crystal; case; method; result
neutral complex [Ta(C₂F₃O₂)(OH)₄(H₂O)] in water; "octahedral, singlet, ligand bound by 1 carboxyl O; ligand, in any protonation state: trifluoroacetate"; B3LYP-D4/C-PCM with 12 explicit outer waters; "Ta–O(ligand carboxyl) bond distance (mean) 2.206 Å; mean Ta–OH bond distance 1.922 Å; average Ta–OH₂ bond length 2.283 Å; number of H-bonds donated by the solute to the outer waters 5; count of accepted hydrogen bonds from outer-sphere water 6"
neutral complex [Ta(C₄H₅NO₄)(OH)₃] in water; "octahedral, singlet, ligand bound by 1 amine N and 2 carboxyl O; ligand, in any protonation state: iminodiacetate"; B3LYP-D4/C-PCM with 12 explicit outer waters; "Ta–O(ligand carboxyl) bond distance (mean) 2.101 Å; Ta–N(ligand amine) distance (mean) 2.383 Å; mean Ta–OH bond distance 1.893 Å; number of H-bonds donated by the solute to the outer waters 3; count of accepted hydrogen bonds from outer-sphere water 5"